PBEsol predicts that Ti₄AuSiN₂ (#187) has an electrical resistivity at 300 K of 30.6 μΩ·cm.
PBEsol predicts that Ta₂WTi (#225) (fixed Ta₂WRu cell) has an electrical resistivity at 300 K of 15.5 μΩ·cm.
PBEsol predicts that MgYAl₄ (#71) has an electrical resistivity at 300 K of 15.8 μΩ·cm.
r2SCAN predicts that Sc₃NiGa₂Al₃ (#189) has an electrical resistivity at 300 K of 30.3 μΩ·cm.
PBEsol predicts that TiMo₃B₄ (#25) (fixed TiNb₃B₄ cell) has an electrical resistivity at 300 K of 25.9 μΩ·cm.
r2SCAN predicts that HfTiAuCu (#99) has an electrical resistivity at 300 K of 19.5 μΩ·cm.
r2SCAN gives NbSiC₂ (#186) an electrical resistivity at 300 K of 49.9 μΩ·cm.
r2SCAN predicts that PtAl₄Si (#123) has an electrical resistivity at 300 K of 19.4 μΩ·cm.